1. monoclinic ordered CuTa0.5Nb0.5O3 (C2/m, monoclinic): PBEsol mean electronic dielectric constant ε∞ 5.966, n∞ (orientational average) 2.442
2. LaYMo2N6 (Pm), +2.4% uniaxial strain along [001], other dimensions held: PBEsol (remark: doubtful) mean electronic dielectric constant ε∞ 8.092, n∞ (orientational average) 2.845
3. monoclinic Ga4SiO8 (C2/m, monoclinic): PBEsol mean electronic dielectric constant ε∞ 3.784, n∞ (orientational average) 1.945
4. tausonite (TiSrO3): r2SCAN mean electronic dielectric constant ε∞ 5.637, n∞ (orientational average) 2.374, signed birefringence (nε − nω) 0.000 [measured: electronic permittivity 6.1 (refractive index squared), refractive index 2.409 (single crystal, at 589 nm, Verneuil boule); TiSrO3 (phase not stated): size of the birefringence 0.001 (single crystal, 99% 18O-substituted, ferroelectric, approximate low-temperature maximum, zero field, rotating analyzer)]
5. rhombohedral RbCsHCl (R3m, rhombohedral): PBEsol mean electronic dielectric constant ε∞ 2.707, n∞ (orientational average) 1.645, signed birefringence (nε − nω) 0.004
6. monoclinic Al2Cu2S3O (Pm, monoclinic): PBEsol (remark: doubtful) mean electronic dielectric constant ε∞ 7.874, n∞ (orientational average) 2.806
7. orthorhombic NaHO (Cmc21, orthorhombic): LDA mean electronic dielectric constant ε∞ 2.471, n∞ (orientational average) 1.572 [measured: NaHO (orthorhombic, Cmcm): refractive index 1.47 (at 589 nm, middle principal value)]
8. monoclinic Zn2CdSSe2 (Cm, monoclinic), ε_[100] = +2%, uniaxial: r²SCAN+D3(BJ)-ATM mean electronic dielectric constant ε∞ 6.182, n∞ (orientational average) 2.486
9. RaTiO3 (Pm-3m): PBEsol+U mean electronic dielectric constant ε∞ 6.237, n∞ (orientational average) 2.497, signed birefringence (nε − nω) 0.000
10. Na3LiCl2I2 (C2): PBEsol mean electronic dielectric constant ε∞ 2.620, n∞ (orientational average) 1.619
11. Na2MgCl4 (Cmmm): PBEsol mean electronic dielectric constant ε∞ 2.516, n∞ (orientational average) 1.586 [measured: Na2MgCl4 (Pbam): refractive index 1.6 (at 589 nm, greatest principal value)]
12. LaGaSe2 (P21/m): N12 mean electronic dielectric constant ε∞ 12.47, n∞ (orientational average) 3.531